First-principles data

Crystal, Symmetry, System, Theory, Remark, Result
beta-Si3N4, P63/m, "P on N's site, charge +1, spin 1/2, on the N site with 3 Si at a mean 1.73 Å, about C3h symmetry, nucleus: Si with 4 N at 1.72 to 1.74 Å, 3.97 Å from the atom with the most spin, mean of 6 alike", DD-PBE0 on HSE06 geometries, this charge is never the stable one, Voronoi spin population of the atom 0.000 electrons
"formation of solid MoSi2 from Mo(C6H6)2(g), 2 SiHCl3(g) and 2 H2(g) with release of 2 C6H6(g) and 6 HCl(g)", -, -, CCSD(T) with measured sublimation enthalpies and rev-vdW-DF2's formation energy of the solid, -, ΔH_rxn(298 K) 1.16 eV
amorphous SiO2 film surface with an areal OH density of 4.1/nm², -, "RuO4 adsorbed on a full inhibitor layer of butanoic acid (bound by nPrCOOH + OH* → C4H7O2* + H2O; 3.4 per nm²), 1.45 nm² cell", transition-state theory on rev-vdW-DF2//r2SCAN+rVV10, not checked against measurements; one patch of a glass that a learned potential made; the slab has a lower form; with estimated vibrations, Arrhenius parameter E_a of molecular desorption at 250 °C 0.30 eV; log10 k_des (k_des in s⁻¹) for desorption of the intact molecule at 150 °C 11.9; log10 k_des (k_des in s⁻¹) for desorption of the intact molecule at 250 °C 12.6; log10 k_des (k_des in s⁻¹) for desorption of the intact molecule at 350 °C 13.0
O(2×1)/Mo(110) with threefold-hollow adsorption at θ_O = 0.5, -, "surface Mo atom (bonded to O and 10 Mo, and to O of the adsorbate; 1.1 Å below the adsorbate-free surface's top heavy atom) beside the adsorbed product of the step MeOH → OMe* + H* (MeOH dissociates at a bond to H), coverage 0.89 per nm²", PBEsol ΔSCF on r2SCAN+rVV10 geometries, the product may have lower forms, "Mo 3d5/2 BE (vs. E_F, one-point calibration to experiment) 228.20 eV; ΔE_B(Mo 3d5/2) relative to the substrate line 0.30 eV"